compound; symmetry; method; remark; result
Mo2InCuO8; C2/c; r²SCAN; -; "highest phonon frequency 859 cm-1; mean phonon frequency 365 cm-1; Debye temperature of the mean phonon frequency 701 K; widest phonon gap 39 cm-1; zero point energy 68.0 meV/atom; isochoric specific heat at 298 K 0.454 J/(g K)"
Al2Mg2S5; P-3m1; r2SCAN+rVV10; -; "highest phonon frequency 596 cm-1; highest longitudinal phonon frequency at gamma 596 cm-1; mean phonon frequency 265 cm-1; Debye temperature of the mean phonon frequency 508 K; widest phonon gap 55 cm-1; zero point energy 49.3 meV/atom"
monoclinic NiNaO2; -; r2SCAN+U; -; "highest phonon frequency 650 cm-1; highest longitudinal phonon frequency at gamma 648 cm-1; mean phonon frequency 356 cm-1; Debye temperature of the mean phonon frequency 683 K; widest phonon gap 0 cm-1; zero point energy 66.2 meV/atom"
K3FeO3; C2/m; r2SCAN+U; -; "highest phonon frequency 663 cm-1; highest longitudinal phonon frequency at gamma 662 cm-1"
Cu2BaF7; C2/c; r²SCAN; may be too low, without LO-TO splitting; highest phonon frequency 558 cm-1
VGdO4; P4/nbm; r²SCAN; -; "highest phonon frequency 939 cm-1; highest longitudinal phonon frequency at gamma 917 cm-1; mean phonon frequency 377 cm-1; Debye temperature of the mean phonon frequency 723 K; widest phonon gap 180 cm-1; zero point energy 70.1 meV/atom"
In2GeTe; I-42d; r2SCAN+rVV10; may be too low, without LO-TO splitting; highest phonon frequency 247 cm-1
CsGaSe2O6; C2/m; r²SCAN; -; highest phonon frequency 855 cm-1
GdTlSe2; R-3m; r2SCAN+rVV10; -; "highest phonon frequency 195 cm-1; highest longitudinal phonon frequency at gamma 188 cm-1; mean phonon frequency 100 cm-1; Debye temperature of the mean phonon frequency 192 K; widest phonon gap 0 cm-1; zero point energy 18.6 meV/atom"
NaP4N7; C2/c; r²SCAN; -; "highest phonon frequency 1427 cm-1; highest longitudinal phonon frequency at gamma 1427 cm-1; mean phonon frequency 600 cm-1; Debye temperature of the mean phonon frequency 1151 K; widest phonon gap 87 cm-1; zero point energy 111.6 meV/atom"
CuYOTe; P4/nmm; r²SCAN; -; "highest phonon frequency 562 cm-1; highest longitudinal phonon frequency at gamma 547 cm-1; mean phonon frequency 194 cm-1; Debye temperature of the mean phonon frequency 373 K; widest phonon gap 65 cm-1; zero point energy 36.2 meV/atom"
ZnTbRbTe3; Cmcm; r2SCAN+rVV10; -; "highest phonon frequency 196 cm-1; highest longitudinal phonon frequency at gamma 196 cm-1; mean phonon frequency 98 cm-1; Debye temperature of the mean phonon frequency 188 K; widest phonon gap 0 cm-1; zero point energy 18.2 meV/atom"
CuAg2PTe4; I-4; r2SCAN+rVV10; may be too low, without LO-TO splitting; highest phonon frequency 315 cm-1
Na4GeO4; P-1; r²SCAN; -; "highest phonon frequency 787 cm-1; highest longitudinal phonon frequency at gamma 787 cm-1; mean phonon frequency 307 cm-1; Debye temperature of the mean phonon frequency 590 K; widest phonon gap 222 cm-1; zero point energy 57.2 meV/atom"
Li6PS5I; Cc; r²SCAN; -; "highest phonon frequency 587 cm-1; highest longitudinal phonon frequency at gamma 587 cm-1; mean phonon frequency 264 cm-1; Debye temperature of the mean phonon frequency 507 K; widest phonon gap 49 cm-1; zero point energy 49.2 meV/atom"
ZrCu2Ba2S5; C2/m; r²SCAN; -; "highest phonon frequency 335 cm-1; highest longitudinal phonon frequency at gamma 334 cm-1; mean phonon frequency 172 cm-1; Debye temperature of the mean phonon frequency 331 K; widest phonon gap 10 cm-1; zero point energy 32.0 meV/atom"